{"compound": "WTi3O8", "space_group": "#10", "method": "PBEsol", "lattice parameter a [angstrom]": 4.675, "b [angstrom]": 2.904, "lattice parameter c [angstrom]": 9.340, "ρ_calc [g/cm³]": 5.965, "⟨dNN⟩ [angstrom]": 1.940, "interaxial angle β in the conventional cell [°]": 90.90}
{"compound": "Ca3Fe4Ga4", "space_group": "#217", "method": "PBE", "lattice parameter a [angstrom]": 7.513}
{"compound": "Na3BrI2", "space_group": "#164", "system": "+3% biaxial strain in the (0001) plane", "method": "PBE", "lattice parameter a [angstrom]": 4.630, "lattice parameter c [angstrom]": 10.73, "ρ_calc [g/cm³]": 3.358, "⟨dNN⟩ [angstrom]": 3.195, "smallest first-neighbour distance of iodine [angstrom]": 3.262, "distance from I to its farthest first-shell neighbor [angstrom]": 3.263}
{"compound": "V2S3Se", "space_group": "P3m1", "method": "PBE+D3(BJ)", "lattice parameter a [angstrom]": 3.174, "lattice parameter c [angstrom]": 11.77, "ρ_calc [g/cm³]": 4.481, "⟨dNN⟩ [angstrom]": 2.361}